DFT results

Q: What does HSE06 ΔSCF on r²SCAN geometries give for a Ga atom (with a share of the trapped electrons; neighbours O at 1.83, 1.83 and 1.91 Å; nearest metal Zn at 2.57 Å; 1.46 Å from the defect) at an O vacancy (charge 0; the missing O was bonded to 2 In, 1 Ga and 1 Zn; nearest metals Ga at 1.5 Å, Zn at 1.8 Å, In at 2.0 Å, In at 2.5 Å and Zn at 3.3 Å) in a-InGaZnO<sub>4</sub> (cooling rate 3 K/ps) (remark: not checked against measurements; a learned potential made the glass)?
A: The Ga 2p BE shift vs. mean Ga BE of the defect-free film is -0.34 eV.

Q: What does PBEsol ΔSCF on r²SCAN geometries give for a Mg<sub>Ga</sub>-Ga<sub>i</sub> pair in β-gallium oxide (charge +2, on the Ga site with 4 O at 1.84 to 1.87 Å and the Ga site with 6 O at 1.94 to 2.07 Å, atom: Ga with 4 O at 1.76 to 1.89 Å and 1 Mg at 2.55 Å, part of the defect) (remark: such values missed their lab check, which had only other elements)?
A: The Ga 2p core-level binding energy shift relative to the average over Ga sites in the perfect crystal is 1.28 eV.